First-principles data

| Crystal | Space group | System | Method | Remark | Result |
|---|---|---|---|---|---|
| Ta5Co(100) | No. 12 | d_slab = 9.6 Å | PBEsol+DMFT | - | maximum PM-phase persistent d-shell moment 0.513 μB; highest instantaneous on-site magnetic moment of the d electrons 1.534 μB; mass enhancement factor 1.263 |
| L10 AuCu | P4/mmm | Si substituting for Au, 1 in 16 | DFT-LDA | doubtful: it includes the strain energy of another functional's geometry | ΔE_sub -0.08 eV |
| HfMo2O8 | - | neutral Mo vacancy in a sheet, 33-atom cell | r²SCAN | doubtful | electron affinity 7.08 eV |
| HfTa2N | No. 129 | Sn substitutional on Hf, substituted fraction x = 1/8 | PET-OMat-S (machine-learned potential) | - | ΔE_sub 4.96 eV |